Calculated properties

compound & case & method & remark & result \\
\hline
surface reaction SiClN(CH$_3$)$_2$_ads → N(CH$_3$)$_2$_ads + SiCl_ads on tetragonal WSi$_2$(112), Si termination & - & rev-vdW-DF2 & - & nitrogen-silicon distance in the activated complex (bond being broken) 2.51 angstrom; imaginary frequency of the transition state (magnitude, rigid slab) 44 cm⁻¹; transition-state net Bader charge of the adsorbate -0.76 e; ΔZPE‡ (forward) -0.04 eV \\
the reaction SiN(C(CH3)(NCH3))(CH3)* → Me-amd* + Si* on Ru(10-15) & Me-amd: N,N'-dimethylacetamidinate & rev-vdW-DF2 & - & nitrogen-silicon distance in the activated complex (bond being broken) 2.42 angstrom; imaginary frequency of the transition state (magnitude, rigid slab) 124 cm⁻¹; transition-state net Bader charge of the adsorbate 0.13 e; ΔZPE‡ (forward) -0.05 eV \\
SiH$_2$N(CH$_3$)$_2$* → N(CH$_3$)$_2$* + SiH$_2$* on the Si-terminated TiSi(210) surface (b < c < a) & - & rev-vdW-DF2 & - & nitrogen-silicon distance in the activated complex (bond being broken) 2.82 angstrom; imaginary frequency of the transition state (magnitude, rigid slab) 75 cm⁻¹; transition-state net Bader charge of the adsorbate -0.75 e; ΔZPE‡ (forward) -0.08 eV \\
SiH$_2$N(CH$_3$)$_2$* → N(CH$_3$)$_2$* + SiH$_2$* reaction on silicon-terminated MnP-type RhSi(011) (axes b < a < c) & - & rev-vdW-DF2 & - & nitrogen-silicon distance in the activated complex (bond being broken) 2.64 angstrom; imaginary frequency of the transition state (magnitude, rigid slab) 132 cm⁻¹; transition-state net Bader charge of the adsorbate -0.14 e; ΔZPE‡ (forward) -0.04 eV \\
the reaction SiN* → N* + Si* on Mo(321) & - & rev-vdW-DF2 & the barrier may be too low, as DFT didn't follow the whole path & nitrogen-silicon distance in the activated complex (bond being broken) 2.38 angstrom; imaginary frequency of the transition state (magnitude, rigid slab) 70 cm⁻¹; transition-state net Bader charge of the adsorbate -1.35 e; ΔZPE‡ (forward) -0.03 eV \\
the reaction SiN(C(CH3)(NCH3))(CH3)* → Me-amd* + Si* on Ir(111) & Me-amd: N,N'-dimethylacetamidinate & rev-vdW-DF2 & - & nitrogen-silicon distance in the activated complex (bond being broken) 2.43 angstrom; imaginary frequency of the transition state (magnitude, rigid slab) 123 cm⁻¹; transition-state net Bader charge of the adsorbate 0.71 e; ΔZPE‡ (forward) -0.03 eV \\
reaction SiCl2N(C(CH3)(NCH3))(CH3)* → Me-amd* + SiCl2* on Sc/Si-terminated ScSi(010) (axes c < a < b) & Me-amd: N,N'-dimethylacetamidinate & rev-vdW-DF2 & the program warned about an electronic state; further bonds break past the saddle & nitrogen-silicon distance in the activated complex (bond being broken) 2.53 angstrom; imaginary frequency of the transition state (magnitude, rigid slab) 156 cm⁻¹; transition-state net Bader charge of the adsorbate -1.28 e; ΔZPE‡ (forward) -0.02 eV \\
reaction SiN(CH3)2* → N(CH3)2* + Si* on Si-terminated C49-TiSi2(021) (axes a < c < b) & - & rev-vdW-DF2 & - & nitrogen-silicon distance in the activated complex (bond being broken) 2.64 angstrom; imaginary frequency of the transition state (magnitude, rigid slab) 85 cm⁻¹; transition-state net Bader charge of the adsorbate -0.59 e; ΔZPE‡ (forward) -0.02 eV \\
SiN(CH$_3$)$_2$(ads) → N(CH$_3$)$_2$(ads) + Si(ads) on NiSi(111) (Ni/Si termination) & - & rev-vdW-DF2 & - & nitrogen-silicon distance in the activated complex (bond being broken) 2.76 angstrom; imaginary frequency of the transition state (magnitude, rigid slab) 123 cm⁻¹; transition-state net Bader charge of the adsorbate -0.45 e; ΔZPE‡ (forward) -0.05 eV \\
SiHN(CH$_3$)$_2$* → N(CH$_3$)$_2$* + SiH* on Si-terminated TaSi$_2$(10$\bar{1}$2) & - & rev-vdW-DF2 & - & nitrogen-silicon distance in the activated complex (bond being broken) 2.46 angstrom; imaginary frequency of the transition state (magnitude, rigid slab) 95 cm⁻¹; transition-state net Bader charge of the adsorbate -0.76 e; ΔZPE‡ (forward) -0.04 eV \\
reaction Si(CH3)3(N(C(CH3)(NCH3))(CH3))* → Me-amd* + Si(CH3)3* on Cu(111) & Me-amd: N,N'-dimethylacetamidinate & rev-vdW-DF2 & - & nitrogen-silicon distance in the activated complex (bond being broken) 2.38 angstrom; imaginary frequency of the transition state (magnitude, rigid slab) 201 cm⁻¹; transition-state net Bader charge of the adsorbate -0.20 e; ΔZPE‡ (forward) -0.02 eV \\
elementary step SiH$_2$N(C(CH$_3$)(NCH(CH$_3$)$_2$))(CH(CH$_3$)$_2$)* → SiH$_2$* + iPr-AMD* over Co(0001) & iPr-amd: N,N'-diisopropylacetamidinate & rev-vdW-DF2 & the barrier may be far too high, as the path may not begin at the reactant's lowest pose; further bonds break past the saddle & nitrogen-silicon distance in the activated complex (bond being broken) 2.43 angstrom; imaginary frequency of the transition state (magnitude, rigid slab) 112 cm⁻¹; transition-state net Bader charge of the adsorbate -0.46 e; ΔZPE‡ (forward) -0.05 eV \\
dissociation step SiN(a) → N(a) + Si(a) on PtSi(011) (Si-terminated, b < a < c) & - & rev-vdW-DF2 & the surface itself rearranges & nitrogen-silicon distance in the activated complex (bond being broken) 2.40 angstrom; imaginary frequency of the transition state (magnitude, rigid slab) 101 cm⁻¹; transition-state net Bader charge of the adsorbate -1.15 e; ΔZPE‡ (forward) -0.03 eV \\
surface reaction SiHN(CH$_3$)$_2$_ads → N(CH$_3$)$_2$_ads + SiH_ads on tetragonal MoSi$_2$(112), Si termination & - & rev-vdW-DF2 & - & nitrogen-silicon distance in the activated complex (bond being broken) 2.47 angstrom; imaginary frequency of the transition state (magnitude, rigid slab) 34 cm⁻¹; transition-state net Bader charge of the adsorbate -0.63 e; ΔZPE‡ (forward) -0.03 eV \\
the reaction SiN* → N* + Si* on Ru/Si-terminated CsCl-type RuSi(110) & - & rev-vdW-DF2 & the saddle has no imaginary mode on a rigid slab & nitrogen-silicon distance in the activated complex (bond being broken) 2.80 angstrom; transition-state net Bader charge of the adsorbate -1.31 e; ΔZPE‡ (forward) -0.04 eV \\
the reaction SiN(CH3)2* + H* → HN(CH3)2* + Si* on Si-terminated CoSi2(111) & - & rev-vdW-DF2 & - & nitrogen-silicon distance in the activated complex (bond being broken) 3.23 angstrom; N–H distance in the transition state, forming bond 1.58 angstrom; imaginary frequency of the transition state (magnitude, rigid slab) 874 cm⁻¹; transition-state net Bader charge of the adsorbate -0.32 e; ΔZPE‡ (forward) -0.10 eV \\
SiH$_3$N(CH$_3$)$_2$* → N(CH$_3$)$_2$* + SiH$_3$* on Si-terminated NbSi$_2$(10$\bar{1}$2) & - & rev-vdW-DF2 & the saddle has no imaginary mode on a rigid slab; it probably has a faster way to split & nitrogen-silicon distance in the activated complex (bond being broken) 2.53 angstrom; transition-state net Bader charge of the adsorbate -1.02 e; ΔZPE‡ (forward) -0.07 eV \\
decomposition of adsorbed SiI$_2$N(C(CH$_3$)(NCH$_3$))(CH$_3$) to adsorbed Me-amd and SiI$_2$ on Ni-terminated δ-phase Ni$_2$Si(100) (lattice parameters b < a < c) & Me-amd: N,N'-dimethylacetamidinate & rev-vdW-DF2 & the barrier may be too low, as DFT didn't follow the whole path & nitrogen-silicon distance in the activated complex (bond being broken) 2.42 angstrom; imaginary frequency of the transition state (magnitude, rigid slab) 104 cm⁻¹; transition-state net Bader charge of the adsorbate -0.18 e; ΔZPE‡ (forward) -0.03 eV \\
the reaction SiH2N(CH3)2* → N(CH3)2* + SiH2* on Si-terminated HfSi(210) (axes b < c < a) & - & rev-vdW-DF2 & - & nitrogen-silicon distance in the activated complex (bond being broken) 2.88 angstrom; imaginary frequency of the transition state (magnitude, rigid slab) 17 cm⁻¹; transition-state net Bader charge of the adsorbate -0.88 e; ΔZPE‡ (forward) -0.08 eV \\
*SiCl$_2$N(C(CH$_3$)(NCH$_3$))(CH$_3$) → *Me-amd + *SiCl$_2$ on NiSi$_2$(111) (Si-term.) & Me-amd: N,N'-dimethylacetamidinate & rev-vdW-DF2 & - & nitrogen-silicon distance in the activated complex (bond being broken) 3.00 angstrom; imaginary frequency of the transition state (magnitude, rigid slab) 63 cm⁻¹; transition-state net Bader charge of the adsorbate -0.73 e; ΔZPE‡ (forward) -0.04 eV \\